DFT (PBEsol) gives HfZr2Fe [Cmc2_1] a formation energy from the elements of -0.2 eV per atom.
DFT (PBEsol) gives Ba3Mg2In7 [R-3m] (remark: without LO-TO splitting) a highest phonon wavenumber at q = 0 (without LO–TO splitting) of 249 cm^-1.
hybrid DFT (HSE06) gives the (11-20) surface of Ca2SnTe3 [P-3m1] (4.5 Å film) a calculated band-gap energy of 2.7 eV.
DFT (r2SCAN) gives a neutral vanadium monovacancy in V2TaNbO8 [Immm] (36 atoms/cell) an electronic DOS in a window of about ±0.4 eV centered on the Fermi energy of 0.215 states/eV per atom, a spin polarization ratio near the Fermi energy of 98.99 %, a net spin magnetic moment per cell of 7 μB and a highest spin moment of any atom of 1.457 μB.
HSE03 gives an In2GaP2As(010) slab [Cm] (d_slab = 6.1 Å) (remark: doubtful: it includes the strain energy of another functional's geometry) a surface energy σ of 0.7 J m-2.
HSEsol predicts that Ti3VTe8 [R-3m] has a highest spin moment of any atom of 1.917 μB.
hybrid DFT (HSE06) predicts that a Ca2PdAl3(10-10) slab [P6_3/mmc] (d_slab = 14.5 Å) (remark: doubtful: it includes the strain energy of another functional's geometry) has a surface energy σ of 0.8 J m-2.
LDA+SOC predicts that SnW3Se8 [P-3m1] (remark: doubtful: it includes the strain energy of another functional's geometry) has a mixing energy relative to SnSe2 and WSe2 in the P-3m1 structure of 134.6 meV per atom.
DFT (PBEsol) predicts that a Ta2WMn(110) slab [Fm-3m] (d_slab = 4.4 Å) has a mean nearest-neighbor separation of 2.502 Å, a geometric slab thickness excluding atomic radii of 2.213 Å and a minimum atomic pair distance r_min of 2.461 Å.
optB88-vdW predicts that HfTiIr2Co2Zn2 [P-4m2] (remark: doubtful: the average over energy may be far from the value at the Fermi level itself, and can even change the other way) has an electronic DOS in a window of about ±0.4 eV centered on the Fermi energy of 0.388 states/eV per atom.
AM05 predicts that substitutional Y on the Zr site in ZrTa2SiC4 [P3m1] (on 1 of 4 sublattice sites) has an electronic DOS in a window of about ±0.4 eV centered on the Fermi energy of 0.430 states/eV per atom.
DFT (PBEsol) gives Nb2Ta3Al [R-3m] an average volume per atom of 18 Å³ per atom.